Calculated properties

At the r2SCAN+rVV10 level, the Ru/o-Hf0.5Zr0.5O2/Ru stack in short circuit ((111)-oriented Pca2_1 film, (0001)-oriented metal) (6 cation planes thick, ordered alloy, hcp Ru strained to fit the film, abrupt single-domain model, polarization counted from cubic fluorite, with Sn in place of all the outermost cations at its top interface, polarized toward the top interface, planes counted from the interface that the polarization points away from) (remark: not checked against measurements) shows an out-of-plane polar cation-anion offset in cation plane 1 of 0.16 Å, an out-of-plane polar cation-anion offset in cation plane 2 of 0.19 Å, an out-of-plane polar cation-anion offset in cation plane 3 of 0.18 Å, an out-of-plane polar cation-anion offset in cation plane 4 of 0.18 Å, an out-of-plane polar cation-anion offset in cation plane 5 of 0.19 Å and an out-of-plane polar cation-anion offset in cation plane 6 of 0.08 Å.

At the r2SCAN+rVV10 level, (0001)-oriented wurtzite Al0.75Sc0.25N between shorted (110)-oriented vanadium electrodes (8 cation planes thick, ordered alloy with zigzag chains of the rarer cation, bcc V strained to fit the film, single domain, planes counted from the interface that the polarization points away from) (remark: not checked against measurements; the electrode is strained by up to 5.3%; an interface reacted) shows an out-of-plane polar cation-anion offset in cation plane 1 of 1.17 Å, an out-of-plane polar cation-anion offset in cation plane 2 of 0.56 Å, an out-of-plane polar cation-anion offset in cation plane 3 of 0.56 Å, an out-of-plane polar cation-anion offset in cation plane 4 of 0.56 Å, an out-of-plane polar cation-anion offset in cation plane 5 of 0.57 Å and an out-of-plane polar cation-anion offset in cation plane 6 of 0.57 Å.